amorphous In-Ga-Zn oxide (In:Ga:Zn = 1:3:2), Ga atom (neighbours O at 1.84, 1.86 and 1.86 Å; nearest metal Ga at 2.85 Å; 1.84 Å from the defect) with the most spin in its sphere at an O vacancy holding one H (charge 0; as H on metal; the missing O was bonded to 3 Ga; nearest metals Ga at 1.8 Å, Ga at 1.8 Å, Ga at 2.0 Å, Ga at 3.5 Å and Zn at 3.5 Å); LAK on r²SCAN geometries (remark: a learned potential made the glass; it may ionize in a larger cell; this form is never the stable one in HSE06); Ns↑ − Ns↓ in the atom's PAW sphere: 0.081 electrons; p-orbital spin population in the atom's PAW sphere: 0.085 electrons; d contribution to the atomic spin moment inside the PAW sphere: 0.007 electrons
underdense amorphous InGaZnO4 of density 5.24 g/cm³, In atom (neighbours O at 2.02, 2.07, 2.11 and 2.17 Å; nearest metal Zn at 3.25 Å; 4.5 Å from the defect) at an O vacancy (charge +1; the missing O was bonded to 1 Ga and 3 Zn; nearest metals Ga at 1.8 Å, Zn at 2.5 Å, Zn at 2.5 Å, Zn at 2.7 Å and Zn at 3.7 Å); HSE06 on r²SCAN geometries (remark: a learned potential made the glass; this form is never the stable one in HSE06); Ns↑ − Ns↓ in the atom's PAW sphere: 0.002 electrons; p-orbital spin population in the atom's PAW sphere: 0.000 electrons; d contribution to the atomic spin moment inside the PAW sphere: 0.000 electrons